First-principles data

At the SevenNet-l3i5 (machine-learned potential) level, LaNi2AsN (Cmcm) shows a heat of formation of -0.79 eV per atom.

At the r²SCAN+D4 level, InGaPSb (Pmm2) shows a heat of formation of -0.24 eV per atom.

According to AM05, Mo3Co (Cmmm) has a heat of formation of 0.06 eV per atom.

At the PET-MAD-S 1.6+D3(BJ) (machine-learned potential) level, HfS2Br2 (P-1) shows a heat of formation of -1.51 eV per atom.

According to RPA@r²SCAN, Ba2ZnSeO6 (Fm-3m) (remark: doubtful: it includes the strain energy of another functional's geometry) has a heat of formation of -2.00 eV per atom.

At the r2SCAN level, ReCrB2 (Amm2) shows a heat of formation of -0.31 eV per atom.

At the TPSS level, Mg3HgS4 (Cmmm) shows a heat of formation of -1.12 eV per atom.

At the HSE06 level, Pb3PtS7Te (R3m) shows a heat of formation of -0.18 eV per atom.